## Gd$_{2}$CuZn in Fm$\bar{3}$m
DFT-PBE results
maximum atomic magnetic moment μ$_{max}$: 7.04 μ_B
magnetization: 0.00 T
modulus of the electron spin polarization P(E$_{F}$): 0.0 %
energy of the lowest non-ferromagnetic order relative to the ferromagnetic state: -9 meV per magnetic atom